Simulation summary

Calculations on HI/IrAl(110) with mixed Al/Ir termination with r2SCAN+rVV10//rev-vdW-DF2 (remark: the same calculation in rev-vdW-DF2 missed its lab check) yield an adsorption energy E_ads (negative = bound) of -0.76 eV. Calculations on single In adatom on a free-standing pristine 1H-MoS2 monolayer (where it lands, in a periodic sheet of 81 atoms) with HSE06+rVV10 on r2SCAN+rVV10 geometries (remark: the spin state depends on the k-mesh) yield an ε_HOMO relative to E_vac on the atom's side of -4.10 eV and an absolute LUMO level on the vacuum scale, atom side of -3.80 eV. Calculations on the aqueous equilibrium [SiO(OH)3]⁻ + HF ⇌ [SiF(OH)4]⁻ with PBE0-D3(BJ)/SMD//B3LYP-D4 with no outer waters (remark: not checked against measurements, and ωB97M-V/SMD's mean absolute error on binding constants is 8.1 log units) yield a decimal logarithm of the equilibrium constant K at 25 °C of 8.8. Calculations on a pair made of interstitial H and N incorporated on the O sublattice in baddeleyite-type HfO2 (charge -1, spin 1/2, on the O site with 3 Hf at a mean 2.08 Å, about C1 symmetry, nucleus: Hf with 7 O at 2.06 to 2.24 Å, 3.38 Å from the atom with the most spin) with HSE06 (remark: hardly checked against measurements for such a metal; this charge is never the stable one; the orbital term is left out, and may be large; the isotropic part lacks core polarization) yield an A_iso(¹⁷⁷Hf) of 16.1 MHz and a dipolar ¹⁷⁷Hf hyperfine coupling constant T (A∥ = a_iso + 2T) of -0.94 MHz. Calculations on InMe3 adsorbed on dried amorphous SiO2, with strained, exposed Si and 1.4 free OH per nm² (coverage 0.69 per nm², reacted: split into InC2H6 (on O) and CH3 (on Si), 1 In-C bond opened) with r2SCAN+rVV10 (remark: this method missed its lab check; one small patch, and a learned potential made the glass; the surface is metastable, as it has a lower form; other products may be lower) yield an E_ads for reactive adsorption from the gas phase (negative if exothermic) of -3.18 eV. With PBE0-D3(BJ), we obtain for the gas-phase reaction Mo(NtBu)2Br2 → Mo(NtBu)2Br + Br a R(Mo-Br_LG) in the reactant, LG = leaving group of 2.436 Å, a sum of Wiberg-Mayer bond orders to the leaving ligand of 0.78, a reciprocal of the compliance constant of the bond that breaks of 200 N/m, a QTAIM charge of the leaving ligand in the reactant of -0.52 e and a De (frozen fragment geometries) of 390 kJ/mol. Calculations on an O atom (bonded to 1 In and 2 Ga; 3.77 Å from the defect) at an O vacancy (charge +2; the missing O was bonded to 3 In and 1 Ga; nearest metals In at 2.1 Å, Ga at 2.3 Å, In at 2.5 Å, In at 3.0 Å and Ga at 3.3 Å) in non-crystalline InGaZnO4 with r2SCAN (remark: such values missed their lab check; a learned potential made the glass; includes a lasting rearrangement of the glass) yield a ¹⁷O C_Q of 5.27 MHz and an EFG asymmetry parameter η of 0.10. With r2SCAN+rVV10, we obtain for a C atom (in C6O6W; bonded to O and W, and to N of the surface) of reacted W(CO)6 (inserted into a surface Si-N bond) on a-Si3N4 with 4.3 NH2/nm² and 4.3 NH/nm² (coverage 0.86 per nm²) (remark: one small patch, and a learned potential made the glass; the surface is metastable, as it has a lower form; other products may be lower) a C–O bond length of 1.32 Å, a C–W bond length of 2.19 Å, a length of the C-N bond to the substrate of 1.33 Å and a vertical offset Δz from the highest non-H atom of the pre-adsorption surface of 0.2 Å. With PBEsol, we obtain for gallium-doped HfO2 in the polar Pca2_1 phase, Ga on 18.8% of cation sites with compensating V_O on 4.69% of O sites (stress-free, one quasi-random Hf26Ga6O61 cell, single domain, axis 1 the long one and 3 along the polarization as counted from fluorite) (remark: not checked against measurements) a piezoelectric tensor element e33 of -1.36 C/m2, a piezoelectric tensor element e31 of -0.85 C/m2, a piezoelectric tensor element e32 of -1.01 C/m2, a piezoelectric tensor element e15 of -0.02 C/m2 and a piezoelectric tensor element e24 of 0.49 C/m2. Calculations on interstitial Cl in non-crystalline In-Zn oxide of metal ratio In:Zn = 1:1 (Fermi level at the conduction band minimum, against ½Cl2) with r2SCAN (remark: a learned potential made the glass; not checked against measurements) yield a SD of E_form over sites (charge state -1) of 0.35 eV. With PBEsol, we obtain for wurtzite AlN with In on 16.7% of the cation sites and Gd on 16.7% of the cation sites (stress-free, one quasi-random Al32In8Gd8N48 cell) (remark: the same calculation in r2SCAN+rVV10 missed its lab check) an ε∞,⊥ of 5.72 and an ε∞ (E ∥ c) of 5.90. Calculations on the reaction [C6H6N]* + HfCl4 → Cl* + [C6H6N]HfCl3 at a full inhibitor layer of aniline (bound by aniline → C6H6N* + ½ H2; 4.3 per nm²) on bare NiAl(110) surface (0.92 nm² cell, gas at 10 Pa) with transition-state theory on optB88-vdW//r2SCAN+rVV10 (remark: not checked against measurements; a lower path may exist; from a constrained structure, not a true saddle; with estimated vibrations) yield an Arrhenius activation energy of the reaction from the adsorbed state at 250 °C of 2.05 eV, a base-10 logarithm of the unimolecular rate constant from the adsorbed state in s⁻¹ at 250 °C of -7.2 and a lg of the reactive collision probability at the surface at 250 °C of -20.0. With rev-vdW-DF2, we obtain for the reaction SiH3F* → SiH2F* + H* on Si-terminated Mo3Si(110) (remark: this method missed its lab check; no saddle was found on the path; the top lies below the separated reactants or products) a top of the proposed energy profile, referenced to the adsorbed reactant of 0.21 eV and a highest energy on the proposed pathway, relative to the vapor-phase reactant of -1.35 eV. Calculations on the dissociation of adsorbed CH2C(O)CHCC to adsorbed CH2CCHCC and O on Sc/Si-terminated ScSi(010) (unit cell with c < a < b) with harmonic transition-state theory on RPBE//rev-vdW-DF2 (remark: the program warned about an electronic state) yield a log10 of the reverse rate constant in s⁻¹ at 300 °C, per site at unit coverages of -1.8. With ωB97M-V with measured sublimation enthalpies and rev-vdW-DF2's formation energy of the solid, we obtain for the reaction 3 Ir(C2H4)2Cp(g) + 10 SiH3Cl(g) → Ir3Si5(s) + 3 CpH(g) + 5 SiCl2(g) + 6 C2H4(g) + 27/2 H2(g) (remark: this method missed its lab check) a heat of reaction at 298 K (ΔH) of 1.52 eV. With r2SCAN on r2SCAN+rVV10 geometries, we obtain for the reaction Si-H + NH3 → Si-NH2 + H2 of one molecule with one Si-H bond in amorphous SiN:H network in which H makes up 20% of the atoms (Si44N62H26 cell) (at one 1.49 Å bond picked for a low product, with the attacked Si bonded to 1 H and 3 N, and the leaving H to 1 Si) (remark: barely checked against measurements; the glass is a bond-switching model; probably about 0.2 eV too low, to judge by coupled cluster on molecules) an energy of the activated complex relative to the free gas and the bare glass of 2.25 eV and a barrier to reaction from the molecule's energetically most favourable state beside the bond of 2.71 eV.